DFT results

| Formula | Symmetry | System | Method | Result |
|---|---|---|---|---|
| tetragonal RbPb2Br5 | I4/mcm, no. 140 | neutral fluorine interstitial defect, 32 atoms per supercell, pure elements as reference | DFT (r2SCAN) | formation energy -0.73 eV |
| orthorhombic SrO2 | Cmcm, no. 63 | (100) face, 7.7 Å thick film | HSE12 | calculated smallest direct gap 4.380 eV |
| hexagonal FeB2 | P63/mmc, no. 194 | (10-10) face, 4.8 Å thick film | DFT-PBEsol | net magnetic moment 0.19 μB/atom |
| tetragonal SrIr2In2 | I4/mmm, no. 139 | substitutional cadmium impurity at the indium site, 1/10 substitution | r²SCAN+SOC | density of states within about 0.4 eV of the Fermi level 0.500 states/eV per atom |